[harmonic transition-state theory on r2SCAN+rVV10//rev-vdW-DF2] the reaction Ru(EtCp)2* → Ru(cyclo[C(CHCH3)CHCHCHCH])(EtCp)* + H* on Ru(0001) precovered with 1.3 (EtCp) per nm², 1.59 nm² cell (remark: the same calculation in rev-vdW-DF2 missed its lab check on clean surfaces' barriers; any barrier to entering the layer is left out; may be too fast, as any rise to the separated fragments isn't counted): log10 of the reactive sticking coefficient at 300 °C, neglecting site blocking by the layer = 0.0
[harmonic transition-state theory on r2SCAN+rVV10//rev-vdW-DF2] dissociation of adsorbed MoO2Cl2 into adsorbed MoO2Cl and Cl on Si-precovered Mo(110) (10.7 Si atoms per nm²), supercell area of 1.12 nm² (remark: the same calculation in rev-vdW-DF2 missed its lab check on clean surfaces' barriers; may be too fast, as any rise to the separated fragments isn't counted): log10 of the reaction probability per gas-surface collision at 300 °C = 0.0